According to DFT (PBEsol), ScYTl2Te3S (Pm) has a transverse elastic wave velocity in the polycrystal of 1.812 km/s and a Debye temperature (elastic) of 193.3 K.
According to MS2, Hf2ZrCN2 (I4mm) has a calculated bandgap energy of 0.0 eV.
According to DFT-LDA, CoPS (P213) (remark: doubtful: it includes the strain energy of another functional's geometry) has a heat of formation of -0.8 eV/atom.
According to optB88-vdW, Rh2CdIn (P4/mmm) has a V/N of 17 A^3/atom.
At the DFT (PBEsol) level, LaAlF6 (R-3) (remark: doubtful) shows a directionally averaged hole effective mass (harmonic mean) of 6.852 m₀.
According to PET-MAD-S 1.6 (machine-learned potential), FrRbAg2Te2 (P-3m1) (+1.12% shear strain between [11-20] and [1-100]) has a total energy per atom referenced to zero strain of 0.182 meV atom⁻¹ and a τ_shear of 0.153 GPa.
At the rVV10 level, ZrTaSeTe3 (P3m1) (+1% biaxial strain in the (0001) plane) shows a V/N of 29 A^3/atom.
At the SCAN level, LaRh2PtB (P4/mmm) shows a density of electronic states g(E) within roughly 0.2 eV on either side of the Fermi level of 0.187 states/eV per atom.
At the r2SCAN+rVV10 level, MnPd2 (C2/m) (remark: not the ground state) shows a V/N of 15 A^3/atom.
At the DFT (r2SCAN) level, Ca4N2ClI (R-3m) shows a V/N of 21 A^3/atom.
According to PET-MAD-S 1.6 (machine-learned potential), LaCdZnAl2 (I-4m2) has a V/N of 21 A^3/atom.
According to DFT (r2SCAN), InPO4 (I41/amd) has a directionally averaged hole effective mass (harmonic mean) of 4.296 m₀, a GH of 68.33 GPa, an isotropic Young's modulus in the Voigt–Reuss–Hill (VRH) scheme of 179.9 GPa, a stiffness matrix element C11 of 262.7 GPa, a stiffness matrix element C12 of 44.02 GPa and a stiffness matrix element C13 of 133.8 GPa.
At the HLE17 level, CsKCdS2 (P3m1) (remark: doubtful) shows a directionally averaged hole effective mass (harmonic mean) of 3.169 m₀.
At the DFT (PBEsol) level, ordered Mg0.5Cd0.5O (Pmmn) shows a V/N of 11 A^3/atom.
According to DFT (PBEsol), ScAuOSe (Cmme) has a V/N of 17 A^3/atom.
According to hybrid DFT (HSE06), SrPd3PtAg (R3m) has a calculated bandgap energy of 0.0 eV.